First-principles data

formula, space group, system, functional, calculated smallest direct gap [eV]
Ba₂Cu₃AgO₄, "C2/m, #12", at p = 3 GPa, HSE06, 2.916
Bi₂S₂Se, "Immm, #71", -, r2SCAN, 1.175
NaLiAu₂F₈, "C2/m, #12", -, TASK, 3.018
ScAl2N3, I-4m2, -2.25% uniaxial strain along [100], GAM, 2.492
TiSiO₄, "P2/c, #13", -, WC, 2.657
Ag₂TlBiI₄Br₂, "P1, #1", with the lattice vectors of Na₂TlBiI₄Br₂, DD-PBE0, 3.349
In₄Ga₂P₃As₃, "P3m1, #156", at p = 4 GPa, MGGAC, 1.337
SiSSe, "Ima2, #46", at p = 4 GPa, HSE06+D3, 3.356
GaAlN₂, "R3̄m, #166", "ε_[112̄0] = +1.6%, uniaxial", PBEsol, 2.564
AgNO3, R-3c, -, PBEsol+D3(BJ), 1.843
Al2SnSe, I-42d, -, LDA, 0.823
Cs2TeO4, I4/mmm, on the lattice of Rb2TeO4, RS-DDH, 4.449